Calculated properties

MnPt₄Zn₃ (P4/mmm); r²SCAN; calculated density: 14.94 g cm⁻³; energy above the lowest-energy combination of other phases: 7 meV atom⁻¹; crystal binding energy relative to isolated atoms: 4.45 eV/atom; density of states at the Fermi level: 0.20 per eV per atom
Ta₆V₃Ni₃C₂ (Imm2); r²SCAN; shear modulus: 133 GPa; Young's modulus: 339 GPa
Mn₉Co₈CuAl₁₈ (C2/m); r²SCAN; calculated density: 5.56 g cm⁻³; energy above the lowest-energy combination of other phases: 24 meV atom⁻¹; crystal binding energy relative to isolated atoms: 4.15 eV/atom; density of states at the Fermi level: 0.36 per eV per atom
CdZn₃O₄ (P3m1); the study of doping limits (r2SCAN, against HSE06's band edges); n-type Fermi-level limit below EC: -1.76 eV; VBM-referenced Fermi energy at the hole-doping limit: 0.33 eV
CaScH₅ (C2/c); HSE; computed Eg (direct): 3.13 eV
LiPd₂Sn (Fm3̄m); r²SCAN; bulk modulus K: 120 GPa
Nd₂GeO₅ (P2₁/c); HSE (remark: 4f levels left out); computed Eg (direct): 5.69 eV
CaBe2Ge2-type LaPt₂Ge₂, (1 0 1) slab; r2SCAN+rVV10; work function: 3.17 eV
La₂Pd₃Au₄ (Fmmm); r²SCAN; V/N: 20.0 Å³ per atom
double perovskite Ca₂CrTaO₆; r2SCAN+U; maximum magnetic moment on an individual atom: 2.40 μ_B; Js: 0.00 T; energy of the lowest non-ferromagnetic order relative to the ferromagnetic state: -9 meV per magnetic atom
Zr₅B₆ (Cmmm), (0 1 0) slab; BEEF-vdW, on RPBE's structures; H adsorption energy (BEEF-vdW): -0.71 eV; BEEF-vdW-computed energy of adsorption for OH: -2.05 eV; difference in adsorption energies (H minus OH) at the BEEF-vdW level: 1.34 eV
LaNi2Al5 (Immm); r²SCAN; bulk modulus K: 102 GPa